Computed values

Compound & Space group & System & Functional & Remark & Magnetization M [μB per atom] \\
\hline
LiUFe$_4$Sb$_4$ & Cmmm & - & optB88-vdW & - & 1.14 \\
Rb2AuNiF6 & Fm-3m & - & AM05 & - & 0.10 \\
MgMn$_4$Se$_2$Te$_3$ & I-4m2 & ferromagnetic order & TM & - & 2.00 \\
Mn$_2$S$_3$ & R-3c & - & mBEEF & - & 0.00 \\
Co$_3$Zn$_2$B$_2$ & Cmmm & ferromagnetic (100) planes stacked antiferromagnetically & PBEsol & - & 0.00 \\
CaWMnP2 & I-4m2 & +2% uniaxial strain along [100], other dimensions held & MVS & - & 0.62 \\
TiMoS2Te2 & P-6m2 & on the lattice of HfMoS2Te2 & rev-vdW-DF2 & - & 0.03 \\
FeIrAs & P-62m & at the lattice parameters of FeCoAs & rSCAN & - & 0.71 \\
CrFe5Al4 & P4/mmm & +2.25% uniaxial strain along [001] & MN15-L & doubtful & 0.78 \\
Y$_2$CoNi$_4$Si$_3$ & P-4m2 & under uniaxial strain of -1% in the [100] direction & PBEsol & - & 0.20 \\
Co$_6$SiSb & P4/mmm & - & r2SCAN & - & 0.73 \\
V$_3$CrN$_4$ & R-3m & - & LDA & doubtful & 0.21 \\
stannite CuMn$_2$InSe$_4$ & - & under uniaxial strain of -1% in the [110] direction & r2SCAN & - & 0.00 \\
ZnCoSe2 & P-4m2 & - & r2SCAN+SOC & not the ground state & 0.74 \\
O & P42/mnm & at 1.5 GPa & HSE06+D3 & - & 1.00 \\
MnZr$_3$O$_4$F$_6$ & Fm-3m & - & r2SCAN & - & 0.00 \\
FeAl & Pm-3m & - & MN15-L & - & 1.10 \\
Mn$_2$Mo$_3$Pt$_2$Ni$_3$ & P4/mmm & +1% (110) biaxial strain & BEEF-vdW & - & 0.78 \\
Fe$_3$PtNi$_2$ & Pmma & - & rev-vdW-DF2+SOC & - & 1.58 \\
RuCu$_2$Pt$_2$Pd$_4$ & Imm2 & - & PBEsol & - & 0.28 \\
CrPd$_5$Cu$_2$ & I4/mmm & at the lattice parameters of CrNi$_5$Cu$_2$ & AM05 & - & 0.27 \\
NdPd2Sn2 & I4/mmm & -3% uniaxial strain along [100] & PBEsol & - & 0.73 \\
CeTeF & P4/nmm & - & PBEsol & - & 0.33 \\
Y$_3$CoZn$_2$ & P4/mmm & - & PBEsol+SOC & - & 0.06 \\
GdTe2 & P4/nmm & +2% uniaxial strain along [001] & N12-SX & - & 2.34 \\
KTiSe$_2$ & C2/c & - & HSE06 & - & 0.25 \\
U$_2$NiZnSn$_2$ & P-6m2 & - & PBEsol & - & 0.80 \\
Li$_2$MnCl$_4$ & I-42m & +2.4% (001) biaxial strain & HSE06 & - & 0.71 \\
CoNi$_4$ & I4/mmm & - & PBEsol+SOC & - & 0.80 \\
MgCrF$_5$ & C2/c & ↑↑ spin arrangement & r2SCANh & - & 0.43 \\
Sr$_4$CrFeO$_6$ & C2/m & under uniaxial strain of -0.8% in the [001] direction & r2SCAN & - & 0.00 \\
W$_2$CoPt$_2$Ni & P4mm & at the lattice parameters of Fe$_2$CoPt$_2$Ni & PBEsol & - & 0.30 \\